First-principles data

copper (Fm-3m), substitutional aluminum dopant (AlCu) by PBEsol on r2SCAN geometries (remark: not checked against measurements) -> dissolution energy of Al, referenced to bulk Al -0.69 eV
cleavage of the Zr–O bond by aqueous OH⁻ in the Zr(OH)<sub>2</sub>F-OZr(OH)<sub>3</sub> cluster model of ZrO<sub>2</sub>, hydrolysis in 1 M etchant with 3 extra explicit solvent waters by r2SCAN-D4/SMD//B3LYP-D4 (remark: this method missed its lab check; includes the metal's uptake of water; the metal may hold too few waters; forms with a further bridge, which can be much lower, were left out) -> Gibbs free energy of association of the separated reactants into the reactant complex at 25 °C -99.2 kJ mol⁻¹, transition-state Gibbs energy with respect to the separated reactants (Zr–O scission, 25 °C) -52.5 kJ mol⁻¹, G(product complex) − G(separated reactants) at 25 °C -84.1 kJ mol⁻¹
amorphous SiO<sub>2</sub> surface bearing 4.1 OH groups per nm², reaction Ru(tmm)(CO)3 → Ru(tmm)(CO)2* + CO (Ru(tmm)(CO)3 = tricarbonyl(trimethylenemethane)ruthenium) at a full inhibitor layer of butyl(dimethylamino)dimethylsilane (bound by SiMe2(nBu)(NMe2) + H* → SiC6H15* + C2H7N; 2.1 per nm²), less one molecule per cell,, A = 1.45 nm² per cell by HSE06-D3(BJ)//r2SCAN+rVV10 (remark: not checked against measurements; one patch of a glass that a learned potential made; the slab has a lower form) -> transition-state energy relative to the separated reactants 1.17 eV, activation barrier from the adsorbed state 1.90 eV, E<sub>TS</sub>(inhibited) − E<sub>TS</sub>(uninhibited), each at its best site 0.23 eV, reaction energy from the separated reactants to the adsorbed products 0.80 eV, overall reaction energy, separated reactants to separated products 1.00 eV
bare Ru(0001), ordered monolayer of the sulfonic acid C18H38O3S (R-SO3H → RSO3* + ½ H2, R = octadecyl), 3.97 molecules per nm², 1 per cell by rev-vdW-DF2 (remark: this kind of calculation missed its lab check; such changes were mostly too negative) -> work function change upon coating -2.90 eV